We ran PBEsol0 on PbSnPSb (R3m, #160) and found that its calculated electronic band gap is 1.35 eV.
We ran r2SCAN+rVV10 on the barium titanium molybdenum oxide Ba₂TiMoO₆ (P4/mmm, #123) and found that its average DOS within approximately ±0.2 eV of the Fermi level is 0.253 states/eV per atom.
When Be3CS (P3m1) is calculated with PBE+D3(BJ), the incompressibility is 64 GPa.
When Te2As2S (C2/m) (+2.4% biaxial strain in the (100) plane, other dimensions held) is calculated with LDA, the E_strain is 10.03 meV/atom and the average in-plane stress (tensile positive) is 2.554 GPa.
When In₂GeSiO₇ (Cm, #8) is calculated with LDA, the calculated electronic band gap is 2.33 eV.
We ran RPBE on ordered PbZr₀.₅Ti₀.₅O₃ (P4mm, #99) (remark: doubtful: it includes the strain energy of another functional's geometry) and found that its energy difference ΔE with respect to the Amm2 phase is -12.66 meV/atom.
When ordered Sc₀.₇₅In₀.₂₅N (C2/m, #12) (pressure: 6 GPa) is calculated with PBEsol, the calculated minimum vertical band gap is 1.428 eV.
We ran PBE on In3GaO6 (R-3) (R-3 order with 50% unlike pairs) and found that its V/N is 12.4 Å³/atom.
When ordered SnS₀.₅Se₁.₅ (P3m1, #156) (pressure: 1.5 GPa) is calculated with PBE+D3(BJ), the V/N is 23.7 Å³/atom.
When Ag₃Cu₃In₂ intermetallic (Pm, #6) is calculated with PET-OMat-S (machine-learned potential), the ΔHf is 0.03 eV per atom.
We ran PBE+D3(BJ) on Ti₂CO₂ (I4̄m2, #119) and found that its V/N is 12.6 Å³/atom.
We ran PBE on CuGaSi (P4/nmm) (-1.5% biaxial strain in the (001) plane) and found that its V/N is 16.2 Å³/atom.